Calculated properties

Au substituting for Si at the Σ13 (510)[001] symmetric tilt grain boundary in diamond-cubic Si, charge 0, one solute atom per 1.51 nm² by HSE06 (remark: not checked against measurements) -> lowest segregation energy, referenced to a substitutional site in bulk Si (negative values favour segregation) -0.90 eV